DFT results

4H-silicon carbide, substitutional F on the C site next to a missing Si atom, 4H polytype, charge +2, spin 3/2, on the hexagonal site of Si and the quasi-cubic site of C, about Cs symmetry, nucleus: Si with 4 C at 1.85 to 1.90 Å, 1.85 Å from the atom with the most spin, mean of 2 alike, the higher in isotropic coupling's size of 2 such; DD-PBE0 on HSE06 geometries (remark: a state with opposed spins is lower; not HSE06's ground state); Voronoi spin population of the atom 0.012 electrons
diamond cubic Si (Fd-3m), Al on Si's site next to Zn on Si's site, charge 0, spin 1/2, about Cs symmetry, nucleus: Si with 3 Si at 2.32 to 2.37 Å and 1 Zn at 2.39 Å, with the most spin, mean of 2 alike; r2SCAN on HSE06 geometries (remark: the cell is far too small for this state); Voronoi spin population of the atom 0.095 electrons
monoclinic hafnium dioxide (P2_1/c), substitutional F on the O site next to substitutional F on the O site, charge -1, spin 1/2, on the O site with 3 Hf at a mean 2.08 Å and the O site with 3 Hf at a mean 2.08 Å, about C1 symmetry, nucleus: Hf with 7 O at 2.07 to 2.24 Å, 3.34 Å from the atom with the most spin; r2SCAN on HSE06 geometries; Voronoi spin population of the atom 0.053 electrons